[r²SCAN+rVV10] Ga5Al2Sb7 in R3m, neutral Ga vacancy (site 4 of 5), 42-atom cell: largest single-site spin moment (m_max) = 0.135 μ_B
[HSE06 hybrid DFT] (110)-oriented Mn1 Sn4 Te5 surface in I4, 13.8 Å film (remark: not the ground state): largest single-site spin moment (m_max) = 4.504 μ_B
[PBEsol+D3(BJ)] Ca14 Mg4 N11 S1 in P1 (remark: doubtful: the run may have ended in a false, metastable or unconverged electronic or spin state): largest single-site spin moment (m_max) = 0.000 μ_B
[HSE12] (110)-oriented Cu3 Ge1 O4 surface in Pmn2_1, 8.3 Å film: largest single-site spin moment (m_max) = 0.609 μ_B
[DFT (PBEsol)] (100)-oriented Np1 Ru2 Si2 surface in I4/mmm, 8.2 Å film (remark: doubtful: the result may have an error that comes from the set-up or the analysis): largest single-site spin moment (m_max) = 3.498 μ_B
[DFT (PBEsol)] Li6CoO4 in P42/nmc: largest single-site spin moment (m_max) = 2.326 μ_B
[DFT (PBEsol)] Br6 In2 K1 Sc1 in R3, point defect V_Br⁰ (site 1 of 2), 30-atom cell: largest single-site spin moment (m_max) = 0.183 μ_B
[HISS] FeZnSnO4 in Imma: largest single-site spin moment (m_max) = 3.606 μ_B
[DFT (PBEsol)] As2 Fe1 Li1 O7 in C2: largest single-site spin moment (m_max) = 3.999 μ_B; vs lab value: ordered moment 4.28 μB (for Fe, incommensurate spiral structure, neutron powder diffraction)
[HISS] HoH2O2Cl in P21/m: largest single-site spin moment (m_max) = 3.962 μ_B
[r²SCAN+rVV10] Mg2VNi9 in P4/mmm: largest single-site spin moment (m_max) = 0.571 μ_B
[r²SCAN+rVV10] Ba3 Ni1 O4 in R-3c: largest single-site spin moment (m_max) = 1.369 μ_B